{"formula": "Sb2SeTe2", "case": "2D sheet", "xc": "PET-OMat-S (machine-learned potential)", "wavenumber of the lowest-lying optical phonon at the Brillouin zone centre (negative if imaginary) [cm^-1]": 46.94}
{"formula": "ordered SnS1.25Se0.75", "sg": "P3m1, No. 156", "xc": "MACE-MPA-0+D3(BJ) (machine-learned potential)", "wavenumber of the lowest-lying optical phonon at the Brillouin zone centre (negative if imaginary) [cm^-1]": 15.38}
{"formula": "wurtzite indium(III) nitride", "case": "uniaxially strained by -1.5% along [0001], zero transverse strain", "xc": "PET-MAD-S 1.6 (machine-learned potential)", "wavenumber of the lowest-lying optical phonon at the Brillouin zone centre (negative if imaginary) [cm^-1]": 87.76}
{"formula": "BaSrHf2O6", "sg": "Fm-3m, No. 225", "xc": "PBEsol", "wavenumber of the lowest-lying optical phonon at the Brillouin zone centre (negative if imaginary) [cm^-1]": 58.24}
{"formula": "CaHgH3F", "sg": "Amm2", "xc": "PBE+D3(BJ)", "wavenumber of the lowest-lying optical phonon at the Brillouin zone centre (negative if imaginary) [cm^-1]": -1420}
{"formula": "W2MoS6", "sg": "P3m1, No. 156", "case": "-1.5% (0001) biaxial strain", "xc": "GFN1-xTB (tight binding)", "remark": "doubtful: it relaxed to a cell whose proportions differ from the given one's by over 8%", "wavenumber of the lowest-lying optical phonon at the Brillouin zone centre (negative if imaginary) [cm^-1]": 21.00}
{"formula": "SrHgPI", "sg": "Pmm2", "case": "on the lattice of SrHgPBr", "xc": "MACE-MPA-0 (machine-learned potential)", "wavenumber of the lowest-lying optical phonon at the Brillouin zone centre (negative if imaginary) [cm^-1]": -28.22}
{"formula": "ordered Nb0.25Ta0.75Co2", "sg": "P3m1, No. 156", "xc": "MACE-MPA-0 (machine-learned potential)", "wavenumber of the lowest-lying optical phonon at the Brillouin zone centre (negative if imaginary) [cm^-1]": 62.38}
{"formula": "2H beta-gallium(II) selenide", "case": "-2.25% biaxial strain in (0001), no Poisson relaxation", "xc": "PET-MAD-S 1.6+D3(BJ) (machine-learned potential)", "wavenumber of the lowest-lying optical phonon at the Brillouin zone centre (negative if imaginary) [cm^-1]": 19.60}
{"formula": "GeSi2O6", "sg": "C2, No. 5", "xc": "PBEsol", "wavenumber of the lowest-lying optical phonon at the Brillouin zone centre (negative if imaginary) [cm^-1]": 119.5}
{"formula": "inverse perovskite Ca3SnO", "case": "uniaxially strained by +2.25% along [001], zero transverse strain", "xc": "LDA", "wavenumber of the lowest-lying optical phonon at the Brillouin zone centre (negative if imaginary) [cm^-1]": 112.9}
{"formula": "hafnium orthosilicate", "sg": "F-43m, No. 216", "xc": "PBEsol", "wavenumber of the lowest-lying optical phonon at the Brillouin zone centre (negative if imaginary) [cm^-1]": 49.35}
{"formula": "Cs2RbBiF6", "sg": "Fm-3m", "xc": "PBEsol", "remark": "doubtful", "wavenumber of the lowest-lying optical phonon at the Brillouin zone centre (negative if imaginary) [cm^-1]": -87.53}
{"formula": "PdTe2", "sg": "P-3m1", "case": "at 3 GPa", "xc": "MACE-MPA-0 (machine-learned potential)", "wavenumber of the lowest-lying optical phonon at the Brillouin zone centre (negative if imaginary) [cm^-1]": 73.89}
{"formula": "Au2In6Pb", "sg": "P-3m1, No. 164", "xc": "SevenNet-0 (machine-learned potential)", "wavenumber of the lowest-lying optical phonon at the Brillouin zone centre (negative if imaginary) [cm^-1]": 11.11}
{"formula": "CoNiAl2", "sg": "P4/mmm, No. 123", "case": "pressurized to 4 GPa", "xc": "MEAM (force field)", "remark": "doubtful: it relaxed to a cell whose proportions differ from the given one's by over 8%", "wavenumber of the lowest-lying optical phonon at the Brillouin zone centre (negative if imaginary) [cm^-1]": 150.6}
{"formula": "δ′-niobium mononitride", "sg": "P63/mmc, No. 194", "xc": "PBEsol", "wavenumber of the lowest-lying optical phonon at the Brillouin zone centre (negative if imaginary) [cm^-1]": 175.9}
{"formula": "MgZnO2", "sg": "R-3m", "case": "+1% uniaxial strain along [11-20]", "xc": "PBEsol", "wavenumber of the lowest-lying optical phonon at the Brillouin zone centre (negative if imaginary) [cm^-1]": 108.8, "one-third of the trace of the high-frequency dielectric tensor": 4.120, "polarization-averaged long-wavelength refractive index": 2.030}
{"formula": "palladium", "sg": "Fd-3m, No. 227", "xc": "MEAM (force field)", "wavenumber of the lowest-lying optical phonon at the Brillouin zone centre (negative if imaginary) [cm^-1]": 92.49}
{"formula": "bismuth niobate", "sg": "P-4m2, No. 115", "xc": "MACE-MPA-0 (machine-learned potential)", "wavenumber of the lowest-lying optical phonon at the Brillouin zone centre (negative if imaginary) [cm^-1]": -148.6}
{"formula": "La2BiAlO6", "sg": "P4/mmm", "xc": "PET-OMat-S (machine-learned potential)", "wavenumber of the lowest-lying optical phonon at the Brillouin zone centre (negative if imaginary) [cm^-1]": -248.9}
{"formula": "CaSrO4", "sg": "I422", "case": "+3% uniaxial strain along [001]", "xc": "PBEsol", "wavenumber of the lowest-lying optical phonon at the Brillouin zone centre (negative if imaginary) [cm^-1]": 148.3}
{"formula": "MnFeCo6", "sg": "P4/mmm, No. 123", "xc": "MEAM (force field)", "wavenumber of the lowest-lying optical phonon at the Brillouin zone centre (negative if imaginary) [cm^-1]": 126.7}
{"formula": "PbCdSeTe", "sg": "R3m", "case": "-0.8% uniaxial strain along [0001]", "xc": "PBEsol", "wavenumber of the lowest-lying optical phonon at the Brillouin zone centre (negative if imaginary) [cm^-1]": 61.58}
{"formula": "ordered Cd0.5Zn0.5O", "sg": "P3m1, No. 156", "case": "+0.75% (0001) biaxial strain", "xc": "PBE", "wavenumber of the lowest-lying optical phonon at the Brillouin zone centre (negative if imaginary) [cm^-1]": 68.31}
{"formula": "delta-tungsten mononitride", "xc": "AM05", "wavenumber of the lowest-lying optical phonon at the Brillouin zone centre (negative if imaginary) [cm^-1]": 484.6}
{"formula": "Na3LiBr4", "sg": "P-43m", "xc": "PW91", "wavenumber of the lowest-lying optical phonon at the Brillouin zone centre (negative if imaginary) [cm^-1]": 43.76, "one-third of the trace of the high-frequency dielectric tensor": 2.386}
{"formula": "PbMg2SeTe2", "sg": "Cm", "xc": "PBEsol", "wavenumber of the lowest-lying optical phonon at the Brillouin zone centre (negative if imaginary) [cm^-1]": 15.84, "one-third of the trace of the high-frequency dielectric tensor": 7.380, "polarization-averaged long-wavelength refractive index": 2.717}
{"formula": "NaMgHBr2", "sg": "Pmmm, No. 47", "xc": "PBEsol", "wavenumber of the lowest-lying optical phonon at the Brillouin zone centre (negative if imaginary) [cm^-1]": 57.59}
{"formula": "Pt3Zn3AlIn", "sg": "Amm2, No. 38", "xc": "MACE-MPA-0 (machine-learned potential)", "wavenumber of the lowest-lying optical phonon at the Brillouin zone centre (negative if imaginary) [cm^-1]": 42.35}
{"formula": "ordered Zr0.5Ti0.5Si", "sg": "P-6m2, No. 187", "xc": "PET-OMAD-S (machine-learned potential)", "wavenumber of the lowest-lying optical phonon at the Brillouin zone centre (negative if imaginary) [cm^-1]": 208.6}
{"formula": "Al3PAsSb", "sg": "Cm, No. 8", "case": "+4.5% (001) biaxial strain", "xc": "PBEsol", "wavenumber of the lowest-lying optical phonon at the Brillouin zone centre (negative if imaginary) [cm^-1]": 80.45}